Computed values

Crystal & Symmetry & System & Functional & Median free path (heat carriers) [nm] & Median speed (heat carriers) [km/s] & Median lifetime (heat carriers) [ps] \\
\hline
Pt2AuS4 & P2/m & at 300 K & DFT-r2SCAN & 8.9 & 1.4 & 6.7 \\
Mo$_2$Se$_3$S & P-6m2, hexagonal & temp. 300 K & r2SCAN+rVV10 & 140 & 3.1 & 36 \\
MnAsSe$_4$ & C2/m, monoclinic & temp. 300 K & r2SCAN+rVV10 & 41 & 2.3 & 15 \\
MoTe2O7 & P21/c & at 300 K & DFT-r2SCAN & 18 & 1.9 & 8.6 \\
B-type Sc2O3 & C2/m & at 600 K & DFT-r2SCAN & 4.9 & 4.2 & 1.1 \\
AgAlGeTe4 & I-4 & at 300 K & r2SCAN+rVV10 & 66 & 1.6 & 36 \\
Sr$_3$BiAlO$_6$ & P2$_1$/c, monoclinic & temp. 300 K & DFT-r2SCAN & 25 & 2.5 & 13 \\
Cu$_2$HfTe$_2$Se & C2/m, monoclinic & temp. 600 K & DFT-r2SCAN & 28 & 1.7 & 16 \\
pyrochlore indium disilicate & - & temp. 600 K & DFT-r2SCAN & 0.86 & 2.9 & 0.37 \\
Cs$_2$Zn$_3$S$_4$ & Ibam, orthorhombic & temp. 300 K & r2SCAN+rVV10 & 28 & 1.9 & 13 \\
Ca$_2$TeF$_2$ & I4/mmm, tetragonal & temp. 300 K & DFT-r2SCAN & 8.0 & 2.6 & 3.5 \\
Cu2Ga2Te3Se & C2 & at 300 K & r2SCAN+rVV10 & 150 & 2.1 & 68 \\
CdIn$_4$Sb$_4$Se & R3m, rhombohedral & temp. 600 K & r2SCAN+rVV10 & 68 & 1.8 & 38 \\
CaAl$_2$Se$_4$ & Cccm, orthorhombic & temp. 300 K & r2SCAN+rVV10 & 15 & 2.3 & 6.5 \\
Ga$_2$AlN$_3$ & Imm2, orthorhombic & temp. 600 K & DFT-r2SCAN & 130 & 4.6 & 28 \\
AgMgNiF$_6$ & C2/c, monoclinic & temp. 300 K & r2SCAN+U & 17 & 2.3 & 7.5 \\